Q: What does B2GP-PLYP-D3(BJ)//ωB97X-D3(BJ) give for the loss of I⁻ from WOI on gas-phase electron attachment to leave neutral WO (remark: not checked against measurements; a ground state's spin is unsure)?
A: The thermochemical threshold energy at 0 K is 0.27 eV.

Task: estimate the LAK on r2SCAN geometries result for a Zn atom (neighbours O at 1.90, 1.93 and 1.96 Å; H at 1.73 Å; nearest metal In at 3.04 Å; 1.73 Å from the defect) at interstitial H (charge -1; as H on metal; nearest metals Zn at 1.7 Å, In at 1.8 Å, In at 2.8 Å, Ga at 3.3 Å and Zn at 3.5 Å) in a-InGaZnO$_{4}$ cooled at a rate of 3 × 10¹² K/s (remark: such values missed their lab check; a learned potential made the glass; usually not the lowest form at this charge; the sign means little, as η is near 1).
Answer: quadrupole coupling C_Q of ⁶⁷Zn 22.3 MHz and field-gradient asymmetry η 0.90

Task: estimate the CCSD(T) with measured sublimation enthalpies and rev-vdW-DF2's formation energy of the solid result for the reaction 3 MoH2Cp2(g) + SiH3N(CH3)2(g) → Mo3Si(s) + 6 CpH(g) + CH3NCH2(g) + 2 H2(g).
Answer: reaction enthalpy at 298 K -0.32 eV

Task: estimate the HSE06+rVV10 on r2SCAN+rVV10 geometries result for single Ca atom on freestanding pristine monolayer HfS$_{2}$ in the 1T phase (remark: not checked against measurements; may not be converged; assumes that the spin changes freely).
Answer: barrier to pass through the sheet from where it lands 5.35 eV